Computed values

DFT (PBE) gives monoclinic NbVO5 (Cm, no. 8) a directional harmonic mean hole mass ⟨1/mh*⟩⁻¹ of 2.191 mₑ.
DFT (PBE) gives orthorhombic NaLaZr2O6 (Pmm2, no. 25) (at 6 gigapascals) (remark: doubtful) a directional harmonic mean hole mass ⟨1/mh*⟩⁻¹ of 1.868 mₑ.
r2SCAN meta-GGA predicts that Pb2BiTaO6 (Amm2) (+2.25% shear strain between [001] and [100]) has a directional harmonic mean hole mass ⟨1/mh*⟩⁻¹ of 0.657 mₑ, a strain energy of -0.177 meV per atom and a shear stress component of -0.119 GPa.
DFT-LDA predicts that orthorhombic W3MoSe6Te2 (Pmm2, no. 25) (+1% [001] uniaxial strain) has a directional harmonic mean hole mass ⟨1/mh*⟩⁻¹ of 1.011 mₑ.
DFT (PBE) gives orthorhombic MgHgZnTe3 (C222, no. 21) a directional harmonic mean hole mass ⟨1/mh*⟩⁻¹ of 0.191 mₑ.
DFT (PBEsol) gives rhombohedral Li2TaNbO6 (R3, no. 146) (+2.4% [0001] uniaxial strain) a directional harmonic mean hole mass ⟨1/mh*⟩⁻¹ of 1.825 mₑ, a strain energy of 3.710 meV per atom and a uniaxial stress (tension positive) of 5.038 GPa.
r2SCAN meta-GGA gives trigonal In2O3 (P3_121, no. 152) (+1% (11-20) biaxial strain, out-of-plane dimension fixed) (remark: doubtful) a directional harmonic mean hole mass ⟨1/mh*⟩⁻¹ of 1.989 mₑ.
WC gives zinc-blende AlP (using the GaP cell parameters) a directional harmonic mean hole mass ⟨1/mh*⟩⁻¹ of 0.339 mₑ.